| Crystal | Case | Functional | Remark | Result |
|---|---|---|---|---|
| the reaction CH3OH* → CH3* + OH* on Ir(211) precovered with 12.8 F per nm² | 1.09 nm² cell | harmonic transition-state theory on r2SCAN+rVV10//rev-vdW-DF2 | the same calculation in rev-vdW-DF2 missed its lab check on clean surfaces' barriers; the barrier may be far too high, as the path may not begin at the reactant's lowest pose | log10 of the forward rate constant in s⁻¹ (200 °C) -5.5; log10 of the forward rate constant in s⁻¹ (300 °C) -2.3; log10 of the forward rate constant in s⁻¹ (400 °C) 0.0 |
| CH3CH2I* → C2H5* + I* on Cp-precovered Mo(110) (2.3 Cp/nm²) | surface cell area 1.75 nm² | harmonic transition-state theory on RPBE//rev-vdW-DF2 | - | log10 of the forward rate constant in s⁻¹ (200 °C) 8.4; log10 of the forward rate constant in s⁻¹ (300 °C) 9.2; log10 of the forward rate constant in s⁻¹ (400 °C) 9.8; log10 of the backward rate constant in s⁻¹ (300 °C, per site at unit coverages) -2.4 |
| decomposition of surface-bound Rh(CH2CHCH2)3 to surface-bound Rh(CH2CHCH2)2(CH2CHCH) and hydrogen adatom on Rh(111) | - | harmonic transition-state theory on rev-vdW-DF2 | this method missed its lab check on barriers; the barrier may be far too high, as the path may not begin at the reactant's lowest pose; it probably has a faster way to split | log10 of the forward rate constant in s⁻¹ (200 °C) 2.1; log10 of the forward rate constant in s⁻¹ (300 °C) 4.1; log10 of the forward rate constant in s⁻¹ (400 °C) 5.5 |
| the reaction CH3CH2I* → CH2CH2I* + H* on Ru(0001) precovered with 1.3 dmpd per nm² | 1.59 nm² cell, dmpd: 2,4-dimethylpentadienyl | harmonic transition-state theory on RPBE//rev-vdW-DF2 | the saddle is mainly another motion than the bond's breaking; may be too fast, as any rise to the separated fragments isn't counted; a reactant or product has no intact minimum; further bonds break past the saddle | log10 of the forward rate constant in s⁻¹ (200 °C) 10.8; log10 of the forward rate constant in s⁻¹ (300 °C) 11.1; log10 of the forward rate constant in s⁻¹ (400 °C) 11.4 |